Computed values

[LDA] Na3CrBr6 (space group P-31c), on the lattice of Na3CrCl6: largest local magnetic moment (spin contribution) = 3.203 Bohr magnetons
[PBEsol] MgMn3SeSTe2 (space group Cm): largest local magnetic moment (spin contribution) = 4.301 Bohr magnetons